DFT results

ReRu₃ (P6₃/mmc, hexagonal) by r2SCAN meta-GGA -> density of states N(E) averaged over approximately E_F ± 0.4 eV 0.645 states/eV per atom
ordered HfNiSi₀.₅Ge₀.₅ (P-4m2, tetragonal) by MACE-MPA-0 (machine-learned potential) -> ΔE_mix vs. F-43m HfNiSi and F-43m HfNiGe 1.617 meV/atom
BiSbTe₃ (P2/m, monoclinic), 2D sheet, 1 layer thick by HSE06@PBE -> E_vac − E_VBM 5.25 eV
NaCl-type strontium sulfide, (001) facet, film 12.0 angstroms in thickness by r2SCAN meta-GGA -> electron affinity χ 1.86 eV
As2Se3, neutral Se-on-As antisite (6-fold site) in a sheet, 30-atom cell by PW91 -> E_vac − E_F 4.20 eV
black arsenic, 2D sheet, 1 layer thick by PBE+D3(BJ) -> average nearest-neighbour interatomic distance 2.471 angstrom, thickness t measured between outermost atomic centres 2.413 angstrom, cell parameter a 3.732 angstrom, cell length b 4.441 angstrom
SnGeSi₄ (P2₁, monoclinic), V_Sn×, 24 atoms per supercell, pure elements as reference by DFT-LDA (remark: doubtful: it relaxed to a cell whose proportions differ from the given one's by over 8%) -> energy of formation 3.17 eV
LiHg3, (0001) film, about 7 Å thick, with Zn for the outermost Hg by DFT-LDA -> E_vac − E_F 3.98 eV
CdI2-type magnesium bromide, -0.5% biaxial strain in the (0001) plane by B3LYP -> calculated maximum bandgap in the neighbourhood of the Fermi energy 6.058 eV, calculated ε(lowest unoccupied) − ε(highest occupied) 6.058 eV [lab value: unstrained MgBr2 (P-3m1): band gap = 8.2 eV]
BiSbSe2Te (R3m), sheet, 3 layers by PBE+D3(BJ) -> average nearest-neighbour interatomic distance 2.904 angstrom, thickness t measured between outermost atomic centres 26.47 angstrom, average interlayer spacing 9.624 angstrom
Sc4GeTe7 (P-3m1), As substituting for Te (site 4 of 4), 1 in 21 by DFT-LDA (remark: doubtful: it includes the strain energy of another functional's geometry) -> substitution energy 0.46 eV
Al₂NP (P3m1, trigonal), (11-20) facet, film 5.2 angstroms in thickness by DFT-LDA -> E_vac − E_VBM 5.48 eV
AgNO2 (Imm2), sheet, 1 layer by HSE06@PBE -> electron affinity χ 4.61 eV
CdHfAs₂O₈ (I-4m2, tetragonal) by MACE-MPA-0 (machine-learned potential) (remark: without LO-TO splitting) -> top zone-centre optical mode 847 1/cm
SiC (silicon carbide) (I-4m2, tetragonal), B_C, 1-in-16 doping, with +1% equibiaxial strain parallel to (001) by GGA-PBE (remark: doubtful) -> net spin magnetic moment per cell 0.212 Bohr magnetons, maximum spin magnetic moment on a single atom 0.032 Bohr magnetons
Ga₂Al₂N₃As (Cm, monoclinic), Pb_Ga (3-fold site), 12.5% Pb substitution by DFT-LDA -> cell parameter a 12.46 angstrom, cell length b 3.291 angstrom, c lattice constant 5.798 angstrom, average nearest-neighbor distance at the 3-coordinate dopant site 2.349 angstrom, change in average atomic volume 2.589 %